First-principles data

- Si0.5Ge0.5(100)-(2×1), with one Cl on each dimer atom, etch step (*Ge)2(*SiCl)GeCl + HCl(g) → (*Ge)2GeCl2 + *SiHCl (HCl breaking the Ge-Si dimer bond), at the Ge that starts bonded to Cl at 2.16, Ge at 2.44, Ge at 2.45 and Si at 2.47 Å, whose 2.47 Å bond breaks, 1.22 nm² cell: r2SCAN+rVV10 (remark: one random arrangement of the alloy) length of the new Ge-Cl bond in the product 2.17 Å, length of the new Si-H bond in the product 1.49 Å